formula	case	functional	remark	energy relative to the wurtzite film [meV per formula unit]
planar-constrained hexagonal h-AlN with 8.33% of the cations replaced by Mg and 8.33% by Zr	on a wurtzite-phase (0001) template at +1% epitaxial strain, single quasirandom Al40Mg4Zr4N48 supercell	DFT (r2SCAN)	not checked against measurements	262.5
AlN, layered hexagonal, buckling suppressed by constraint, Hf dopant on 6.25% and compensating V_cation on 2.08% of cation sites	on a wurtzite-phase (0001) template at -1% epitaxial strain, single quasirandom Al44Hf3N48 supercell	DFT (LDA)	not checked against measurements	396.2
ZnO in the flat-layer P6_3/mmc-type hexagonal structure (planarity imposed), 25% of cation sites occupied by Ca	on a wurtzite-phase (0001) template at +3% epitaxial strain, single quasirandom Zn36Ca12O48 supercell	r²SCAN+rVV10	not checked against measurements	62.7
AlN in the flat-layer P6_3/mmc-type hexagonal structure (planarity imposed), 8.33% of cation sites occupied by Y	on a wurtzite-phase (0001) template at +2% epitaxial strain, single quasirandom Al44Y4N48 supercell	HSE06 on r²SCAN+rVV10 geometries	not checked against measurements	266.0
ZnO in the flat-layer P6_3/mmc-type hexagonal structure (planarity imposed), 8.33% of cation sites occupied by Ca	on a wurtzite-phase (0001) template at +3% epitaxial strain, single quasirandom Zn44Ca4O48 supercell	DFT (PBEsol)	not checked against measurements	100.5
layered hexagonal (held flat) GaN with Ca on 8.33% of the cation sites and Hf on 8.33% of the cation sites	clamped to the wurtzite phase's (0001) plane at +2% biaxial strain, one quasi-random Ga40Ca4Hf4N48 cell	DFT (r2SCAN)	not checked against measurements	350.0
layered hexagonal (held flat) AlN with Zn on 16.7% of the cation sites and Si on 16.7% of the cation sites	clamped to the wurtzite phase's (0001) plane at -3% biaxial strain, one quasi-random Al32Zn8Si8N48 cell	DFT (LDA)	not checked against measurements	682.0
layered hexagonal (held flat) AlN with Mg on 8.33% of the cation sites and Ti on 8.33% of the cation sites	clamped to the wurtzite phase's (0001) plane at +3% biaxial strain, one quasi-random Al40Mg4Ti4N48 cell	DFT (r2SCAN)	not checked against measurements	131.0